Calculated properties

Crystal & Space group & System & Method & Remark & Bond distance r_Cd–Te (bond with the largest elongation, ε_tensile = 47.5%) [Å] \\
\hline
CdTe & F-43m & [100] tensile deformation with full transverse and shear relaxation & DFT (r2SCAN) & past the first instability in r2SCAN & 3.136 \\